Task: estimate the DFT (PBEsol) result for InAlPSb (No. 160) (in the unit cell of InAlAsSb).
Answer: wavenumber of the lowest-lying optical phonon at the Brillouin zone centre (negative if imaginary) 54.07 1/cm

Task: estimate the PET-OMAD-S+D3(BJ) (machine-learned potential) result for sodium lithium sulfide (NaLiS) (No. 194).
Answer: wavenumber of the lowest-lying optical phonon at the Brillouin zone centre (negative if imaginary) -52.04 1/cm

Q: What does PET-OMAD-S (machine-learned potential) give for In4AlBAs6 (No. 21)?
A: The wavenumber of the lowest-lying optical phonon at the Brillouin zone centre (negative if imaginary) is 48.61 1/cm.

Q: What does PET-OMat-S (machine-learned potential) give for manganese iron cobalt boride (MnFe2CoB2) (No. 8)?
A: The wavenumber of the lowest-lying optical phonon at the Brillouin zone centre (negative if imaginary) is 137.7 1/cm.

Q: What does DFT (PBE) give for 2H-aluminium nitride (P = 9 GPa)?
A: The wavenumber of the lowest-lying optical phonon at the Brillouin zone centre (negative if imaginary) is 235.4 1/cm, the ε_∞ (isotropic average) is 4.480, the mean long-wavelength refractive index is 2.117 and the signed birefringence (n_ε − n_ω) is 0.052.
Experiment gives AlN (P63mc) at ambient pressure an electronic permittivity of 4.6. Experiment gives AlN (wurtzite, P63mc) at ambient pressure a refractive index of 2.15 (300 K, infrared).

Task: estimate the PET-OMAD-S (machine-learned potential) result for indium gallium antimonide (InGaSb2) (No. 156) (P = 4.5 GPa).
Answer: wavenumber of the lowest-lying optical phonon at the Brillouin zone centre (negative if imaginary) 21.34 1/cm

Q: What does DFT (PBEsol) give for sinoite (disilicon dinitride oxide) (P = 8 GPa)?
A: The wavenumber of the lowest-lying optical phonon at the Brillouin zone centre (negative if imaginary) is 207.3 1/cm.

Task: estimate the SevenNet-l3i5 (machine-learned potential) result for BAlN2 (No. 31).
Answer: wavenumber of the lowest-lying optical phonon at the Brillouin zone centre (negative if imaginary) 254.5 1/cm